Computed values

[PET-OMat-S (machine-learned potential)] WRu3SiGe [I4/mmm]: modulus of rigidity (Hill average) = 106.3 GPa, isotropic Young's modulus in the Voigt–Reuss–Hill (VRH) scheme = 279.4 GPa, highest zone-center phonon frequency of the computed cell = 331.6 cm^-1, ΔH_mix relative to WRu3Si2 (P4/mmm) and WRu3Ge2 (P4/mmm) = 16.74 meV atom⁻¹, VRH Poisson's ratio = 0.315, longitudinal sound velocity v_l (polycrystalline) = 5.778 km/s
[HSE06] PtPd2Au [R-3m], (10-10) face, 8.0 Å film: calculated bandgap = 0.00 eV
[HSE06] Y2Cu2O5 [C2/m], (100) face, 5.7 Å film (remark: doubtful): E_vac − E_F = 4.98 eV
[HSE06] ordered MgS0.75Te0.25 [P-4m2]: unit-cell parameter a = 4.161 Å, unit cell dimension c = 11.57 Å, calculated density = 2.662 g/cm3, average nearest-neighbor distance ⟨d_NN⟩ = 2.505 Å, mean interatomic distance between tellurium and its 4 nearest neighbouring atoms = 2.732 Å
[r2SCAN+rVV10] Hf2TaS3Te3 [Cm], sheet, 1 layer (remark: doubtful): E_vac − E_F = 4.72 eV
[HSE06] BaTa2As2O11 [R-3m], Nb-on-Ta substitution (Nb_Ta), 12.5% Nb: unit-cell parameter a = 5.451 Å, unit cell dimension c = 29.16 Å, average nearest-neighbor distance at the 6-coordinate dopant site = 1.968 Å, ΔV/V (per-atom volumes) = -0.038 %
[r²SCAN] ordered Ga0.25Al0.75P0.5As0.5 [P3m1], (11-20) face, 3.9 Å film: surface energy per unit area = 0.69 J/m2
[WC] HfSnGeSiO8 [Imm2] (remark: doubtful: it includes the strain energy of another functional's geometry): formation energy from the elements = -2.31 eV per atom